Rb2H2Te [C2/c], (010) surface, 8.9 Å film by GGA-PBEsol → γ_surf 0.20 J/m2
Au5Cu4 [No. 139], (001) slab, slab thickness = 7.3 Å by r2SCAN meta-GGA → γ_surf 1.28 J/m2
Ti2TaC2N [No. 164] by GGA-PBEsol → formation enthalpy -1.19 eV/atom
Ca6Al2O [C2/m] by r2SCAN meta-GGA → a-axis length 11.81 Å, b-axis length 7.137 Å, c-axis length 7.181 Å